{"formula": "Pt(110) [Fm-3m]/Sc5Si3(10-10) [P6_3/mcm] interface, lattice match 3", "xc": "r2SCAN+rVV10", "work of separation [J/m^2]": 5.55, "d_min (film–substrate) [Å]": 2.33, "junction contact potential [eV]": 2.06}
{"formula": "Nb3Si(110) [P4_2/n]/B6P(10-11) [R-3m] interface", "xc": "r2SCAN+rVV10", "d_min (film–substrate) [Å]": 2.27, "interface dipole barrier [eV]": -0.948}
{"formula": "PdSi(011) [Pnma]/BaNbO3(100) [Pm-3m] interface", "xc": "r2SCAN+rVV10", "work of separation [J/m^2]": 1.68, "d_min (film–substrate) [Å]": 1.71, "junction contact potential [eV]": 2.47}
{"formula": "PbSe(100) [Fm-3m]/CaO(100) [Fm-3m] interface", "xc": "r2SCAN+rVV10", "work of separation [J/m^2]": 0.511, "d_min (film–substrate) [Å]": 2.40, "interface dipole barrier [eV]": 0.826}
{"formula": "Ba2ZrS4(001) [I4/mmm]/AlInAs2(100) [P-4m2] [zincblende (110)] interface, lattice match 3", "xc": "r2SCAN+rVV10 with HSE06 band edges", "valence band offset ΔEv (positive if lower in AlInAs2) [eV]": -1.54, "conduction band offset ΔEc (positive if lower in AlInAs2) [eV]": -1.58}
{"formula": "P-6m2 TaN(10-10) on C2/m As2Te3(100)", "xc": "r2SCAN+rVV10", "d_min (film–substrate) [Å]": 3.01, "interface dipole barrier [eV]": 0.769}
{"formula": "P-4m2 AlInAs2(100) [zincblende (110)] on Pmc21 ScAlN2(010) [wurtzite (10-10)]", "xc": "r2SCAN+rVV10", "work of separation [J/m^2]": 1.63, "d_min (film–substrate) [Å]": 1.83, "interface dipole barrier [eV]": 2.87}
{"formula": "Sb2S3(100) [Pnma]/PdSe(001) [P4_2/mbc] interface", "xc": "r2SCAN+rVV10 with HSE06 band edges", "valence band offset ΔEv (positive if lower in PdSe) [eV]": -0.597, "conduction band offset ΔEc (positive if lower in PdSe) [eV]": 0.280}